formula	space group	measured	functional	formation energy [eV per atom]
VMnNi6	No. 123	-	r2SCAN+rVV10	-0.18
Pd3S4Cl2	No. 12	-	rev-vdW-DF2	-0.41
chromium(III) arsenate (CrAsO4)	No. 109	CrAsO4 (phase not stated): formation enthalpy -1062.1 kJ/mol (298.15 K)	r2SCAN+U	-1.81
KNi3TlS2	No. 166	-	r2SCAN+rVV10	-0.48